Simulation summary

At the DFT (PBEsol) level, a neutral O vacancy defect (next to 1 Cr and 2 Mn) in CrMnO4 (#65) (24-atom cell) shows a density of states within about 0.4 eV of the Fermi level of 0.435 states/eV per atom, a spin polarisation near the Fermi level of -52.36 %, a net spin moment of the cell of 3.852 μB and a largest spin moment on one atom of 2.275 μB.
When undoped ZnS (2H, P63mc) is measured, the band gap is 3.91 eV (2 K, gap at Gamma). According to hybrid DFT (HSE06), a Br dopant on a S site in wurtzite ZnS (under -0.5% of biaxial strain in the (0001) plane, 25% Br) has a theoretical widest gap near the Fermi level of 1.102 eV and a theoretical gap between filled and empty levels of 0.000 eV.
According to DFT (PBE), W3Au (#225) has a density of states within about 0.4 eV of the Fermi level of 1.041 states/eV per atom.
According to DFT (PBEsol), a (100) slab of Ga3AsSb2 (#119) (8.5 Å film) has a mean distance to the nearest neighbour of 2.545 Å, a distance between the film's outermost nuclei of 7.020 Å and a shortest distance between two atoms of 2.427 Å.